DFT results

crystal  case  functional  remark  Ir 4f7/2 binding energy (referenced to the Fermi level, calibrated to one measured line) [eV]  Ir 4f7/2 CLS relative to the substrate component [eV]
O-covered Ir(111) (0.25 ML, fcc sites, 2×2)  surface Ir atom (bonded to 9 Ir, and to Cl of the adsorbate; 1.2 Å below the adsorbate-free surface's top heavy atom; one of 3 alike) beside reacted WCl6 (split into Cl5W (on Ir and O) and Cl (on Ir)), 0.98 nm⁻² coverage  PBEsol ΔSCF on r²SCAN+rVV10 geometries  its lab check passed, but had no case like this; other products may be lower  60.62  -0.19